[PBEsol] intermetallic FeMo₂ (P3̄m1): magnetic moment per atom = 0.8 μB/atom